DFT results

[hybrid DFT (HSE06)] LaCoAl (P21/c): calculated band-gap energy = 0.00 eV
[DFT (LDA)] AsP3 (R3, rhombohedral), As_i (q = 0), 36-atom simulation cell, P-rich chemical potentials (remark: doubtful: it includes the strain energy of another functional's geometry): formation energy E_f = 1.26 eV
[HSE12s] TaPt (P4/mmm), (101) surface, 18.4 Å film: DOS near EF (about ±0.2 eV) = 0.577 states/eV per atom
[PBEsol+DMFT] MgMn2F6 (R-3): maximum PM-phase persistent d-shell moment = 4.922 μB, maximum equal-time d-shell moment = 4.929 μB
[HSE03+SOC] BaPdGe2(11-20) slab (R-3m, rhombohedral), 8.6 Å thick film: calculated band-gap energy = 0.00 eV
[DFT (r2SCAN)] In2AlP3 (Pm, monoclinic), P_Al (q = 0) (site 2 of 2), 24-atom supercell: mean outward relaxation of the nearest neighbours around the defect = 0.013 Å, max. displacement of host atoms = 0.112 Å
[MACE-MPA-0 (machine-learned potential)] CdO (P63mc), neutral O interstitial, 32-atom cell, O-rich: formation energy E_f = 1.13 eV
[DFT (PBEsol)] BaMgCu (P4/nmm): DOS near EF (about ±0.2 eV) = 0.750 states/eV per atom, Voigt–Reuss–Hill shear modulus = 11.38 GPa, Hill-averaged Young's modulus = 28.44 GPa, c11 = 42.47 GPa, c12 = 14.68 GPa, c13 = 13.96 GPa
[DFT (PBEsol)] Ti3NbGe5Si3 (P2, monoclinic), Zn_Ge (next to 4 Ge, 1 Nb, 5 Si and 4 Ti), 1 out of 15: substitutional energy = 0.68 eV
[r2SCAN-L] ilmenite-type magnesium metagermanate (R-3, rhombohedral), Ru_Ge, 1 out of 8 (remark: doubtful: it includes the strain energy of another functional's geometry): substitutional energy = 2.49 eV
[AM05] 3R-LaCuO2, Al_Cu, 1 out of 8: calculated largest gap near EF = 1.218 eV, calculated highest occupied to lowest unoccupied eigenvalue gap = 1.218 eV
[hybrid DFT (HSE06)] CaYIr4 (F-43m, cubic), H_i (q = 0), 24-atom cell, chemical potentials of the pure elements (remark: doubtful: it includes the strain energy of another functional's geometry): formation energy E_f = 0.13 eV